First-principles data

Task: estimate the a mean-field microkinetic model on rev-vdW-DF2 (worse than guessing on published processes) result for the three-step Ir(MeCp)(COD)/O₂/CH₃OH process for thermal ALD of Ir on Ir(111) (doses: 10 Pa for 2 s then 100 Pa for 10 s then 100 Pa for 10 s, with 5 s purges, cod: 1,5-cyclooctadiene) (remark: this model missed its lab check; the model has no sink for the precursor's carbon, so any that stays limits growth; etching; that may be false, as this functional puts deposition too far uphill; the outcome rests on a by-product's vapour pressure, which is very unsure; etching may be this functional's error).
Answer: net Ir growth per cycle at 400 °C -6.9 atoms/nm²

Q: What does a mean-field microkinetic model on rev-vdW-DF2 (worse than guessing on published processes) give for thermal ALD of IrSi on Si-terminated IrSi(011) (axes b < a < c) from Ir(Me-amd)(CO)2, then SiH4, then H2 (doses: 10 Pa for 2 s then 100 Pa for 10 s then 100 Pa for 10 s, with 5 s purges, Me-amd: N,N'-dimethylacetamidinate) (remark: this model missed its lab check; growth from the precursor alone may be false; the precursor already loosens a ligand as it lands; the model has no sink for the precursor's carbon, so any that stays limits growth; no growth of IrSi, with solid Si3N4 favoured; that may be false, as this functional puts deposition too far uphill)?
A: The net Ir growth per cycle at 100 °C is 0.00 atoms/nm² and the net Si growth per cycle at 100 °C is 0.00 atoms/nm².